Simulation summary

Calculations on the gold zinc germanide Au8ZnGe2 in C2/m with r2SCAN meta-GGA yield an imaginary dielectric function ε_2 (interband only) at 3 eV of 8.5 and an imaginary dielectric function ε_2 (interband only) at 5 eV of 5.0. Calculations on AlSeCl in C2/m with r²SCAN+rVV10 shifted to the HSE06 gap yield a n at 589 nm along the indicatrix axis 6° from the crystallographic c axis of 2.00, a refractive index (589 nm, nearly ⊥ bc plane) of 2.04 and a refractive index n_b at 589 nm of 2.11. Calculations on Ce2Cu2O2TeSe in P4mm with r2SCAN meta-GGA yield an onset of opposite-spin states below the top of the valence band of 0.75 eV and a width of the fully spin-polarized energy window above the CBM of 0.48 eV. Calculations on Pd4GeAs in Pnma with r2SCAN meta-GGA yield a formation energy per atom of -0.46 eV atom⁻¹. Calculations on the rubidium thallium lanthanum iodide RbTl2LaI6 in R3 with r²SCAN+rVV10 yield a mean Bader effective charge Q_B of Rb of 0.84 e, a mean Bader effective charge Q_B of Tl of 0.61 e, a mean Bader effective charge Q_B of La of 1.89 e and a mean Bader effective charge Q_B of I of -0.66 e. With r²SCAN+rVV10, we obtain for the Ba-Au-Bi compound Ba2Au3Bi5 in Ibam a shortest Au–Bi distance of 2.78 Å and a shortest Ba–Au distance of 3.63 Å. With r2SCAN meta-GGA, we obtain for Er2(C2O4)(HPO3)2·4H2O in P-1 a mean Er Bader volume of 12.2 Å³, a mean H Bader volume of 3.4 Å³, a mean C Bader volume of 4.6 Å³, a mean P Bader volume of 3.7 Å³ and a mean O Bader volume of 16.0 Å³. With r²SCAN+U+rVV10, we obtain for the rubidium molybdenum chloride RbMoCl6 in Cm an effective mass of electrons of 2.90 m0. With r²SCAN+U+rVV10, we obtain for the zinc cobalt iodide ZnCoI4 in I41/a a calculated minimum direct energy gap of 2.09 eV and a calculated E_g^SOC of 1.96 eV. With HSE06 hybrid DFT, we obtain for Cs6H2ClF3 in C2/m a calculated minimum direct energy gap of 4.54 eV and a calculated E_g^SOC of 4.46 eV. With r2SCAN meta-GGA, we obtain for the Zr-Rh-Pd compound Zr4RhPd in Cmmm an elastic stiffness constant C44 of 58.9 GPa, an elastic stiffness constant C55 of 51.4 GPa and an elastic stiffness constant C66 of 60.8 GPa. Calculations on the Zn-Ga-Al compound Zn5Ga2Al2 in Imma with r2SCAN meta-GGA yield a L* of 94, a colour parameter a* of 0.00, a CIELAB yellow-blue coordinate b* of -1 and a metric chroma C*_ab of 1. Calculations on Cu3Mn(SeO3)4 in P-1 with r²SCAN+U yield a density-of-states mass of conduction electrons of 3.5 m0, a N_c at 300 K of 1.6e+20 cm^-3, a splitting between the lowest CB and the next like-spin CB of 0.19 eV, an E_CBM(opposite spin) − E_CBM of 2.87 eV, an effective mass of holes of 4.4 m0 and a hole density-of-states effective mass of 5.0 m0. Calculations on the Hf-Co-Ga compound Hf3Co8Ga in R3m with r2SCAN meta-GGA yield a mean Bader effective charge Q_B of Hf of 1.49 e, a mean Bader effective charge Q_B of Co of -0.55 e and a mean Bader effective charge Q_B of Ga of -0.03 e. Calculations on Hf2ON2 in P1 with r2SCAN meta-GGA yield a calculated SOC-corrected minimum direct gap of 2.52 eV. With r2SCAN meta-GGA, we obtain for the titanium copper phosphide Ti27CuP16 in Cm a mean Ti Bader volume of 11.1 Å³, a mean Cu Bader volume of 13.4 Å³ and a mean P Bader volume of 20.9 Å³.